First-principles data

hybrid DFT (HSE06) run on Li₂O₄Rb₂Th (space group C2/m, monoclinic) finished: computed largest energy gap near the Fermi level = 5.118 eV, computed ε(lowest unoccupied) − ε(highest occupied) = 5.118 eV
MS-PBEl run on AlCMnSc₂ (space group C2/m, monoclinic) finished: density of states N(E) averaged over approximately E_F ± 0.4 eV = 0.355 states/eV per atom